First-principles data

Pt$_3$IrSi$_2$ (platinum iridium silicide) in Cm
functional: DFT (PBEsol)
remark: doubtful: it relaxed to a cell whose proportions differ from the given one's by over 8%
elastic Debye temperature: 335.4 K

LaHgHfAs$_3$ (lanthanum mercury hafnium arsenide) in P2$_1$/m
functional: PET-OMat-S (machine-learned potential)
bulk modulus: 60 GPa

Cd$_2$MnS$_3$ (cadmium manganese sulfide) in P6$_3$mc
functional: DFT (PBEsol)
remark: not the ground state
formation energy: -0.56 eV per atom

KGdTe2 in R-3m, +1.6% uniaxial strain along [0001]
functional: DFT (r2SCAN)
largest spin moment on one atom: 7.059 μB
energy relative to the unstrained cell: 1.066 meV/atom
uniaxial stress, positive in tension: 0.591 GPa

Ba$_4$LaNd$_3$N$_4$ (barium lanthanum neodymium nitride) in I4mm
functional: MACE-MPA-0 (machine-learned potential)
highest zone-centre vibration of the computed cell: 579.9 cm⁻¹

Bi$_2$ClO$_4$Sm in P4/mmm
functional: DFT (PBEsol)
lowest optical phonon at the zone centre (negative if imaginary): 53.98 cm⁻¹

In$_3$NPSb in P3m1
functional: DFT-LDA
density of states within about 0.2 eV of the Fermi level: 0.199 states/eV per atom

CaMgPO4F in C2/c
functional: hybrid DFT (HSE06)
volume: 11.5 Å³ per atom